DFT results

WNi6Ge (space group P4/mmm) by r2SCAN -> G 84 GPa, Young's modulus (Y) 224 GPa
SrAl₃Si (space group P4/nmm) by PBEsol -> G 23 GPa, Young's modulus (Y) 61 GPa
K₈Zn₄Ge₄O₁₅(O₂) (space group P2₁) by r2SCAN -> G 26 GPa, Young's modulus (Y) 68 GPa
NaLiCdTe₂ (space group Cmc2₁) by r²SCAN+rVV10 -> G 10 GPa, Young's modulus (Y) 28 GPa
HgPo (space group F-43m) by r²SCAN+rVV10 -> G 10 GPa, Young's modulus (Y) 28 GPa
Mn3GaC2 (space group P63/mmc) by r2SCAN -> G 115 GPa, Young's modulus (Y) 283 GPa
HgCdIn4Se8 (space group F-43m) by r²SCAN+rVV10 -> G 18 GPa, Young's modulus (Y) 49 GPa
HgIr₂Se₄ (space group Fd3̄m) by r2SCAN -> G 36 GPa, Young's modulus (Y) 96 GPa
Sc₂MgCu₂ (space group P4/mbm) by r2SCAN -> G 22 GPa, Young's modulus (Y) 60 GPa
Pt₂AgSi (space group Pnma), NSP calculation by r2SCAN -> G 20.6 GPa, Young's modulus (Y) 59.4 GPa
chalcopyrite CaGeN₂ by r2SCAN -> G 55 GPa, Young's modulus (Y) 144 GPa
CaHfTeO₆ (space group P312) by r²SCAN+rVV10 -> G 54 GPa, Young's modulus (Y) 140 GPa
WIrSi (space group Pnma) by r2SCAN -> G 127 GPa, Young's modulus (Y) 334 GPa
Cs2CdHfS4 (space group Fddd) by r²SCAN+rVV10 -> G 7 GPa, Young's modulus (Y) 18 GPa
ordered NaSn₀.₅Ge₀.₅P (space group Pmc2₁) by r²SCAN+rVV10 -> G 27 GPa, Young's modulus (Y) 65 GPa
RhIr₃Ge₄ (space group Pm) by r2SCAN -> G 67 GPa, Young's modulus (Y) 179 GPa
ordered Mg₀.₅Hg₀.₅Te₀.₂₅Se₀.₇₅ (space group C2) by r²SCAN+rVV10 -> G 14 GPa, Young's modulus (Y) 39 GPa
Ru₃Ir (space group P6₃/mmc) by r2SCAN -> G 202 GPa, Young's modulus (Y) 509 GPa
Y₆Ge₄SiTe (space group P2₁/m) by r2SCAN -> G 50 GPa, Young's modulus (Y) 123 GPa
Ba3SrO4 (space group R-3m) by r2SCAN -> G 41 GPa, Young's modulus (Y) 105 GPa
GeNb₂Te₄ (space group P2/m) by r²SCAN+rVV10 -> G 24 GPa, Young's modulus (Y) 61 GPa
In₂₀Sn₃N₂₄ (space group P31m) by r2SCAN -> G 53 GPa, Young's modulus (Y) 140 GPa
columbite-type ZnV₂O₆ by r²SCAN+rVV10 -> G 67 GPa, Young's modulus (Y) 178 GPa
TlCuZn₇Be₇S₁₆ (space group Cm) by r2SCAN -> G 42 GPa, Young's modulus (Y) 108 GPa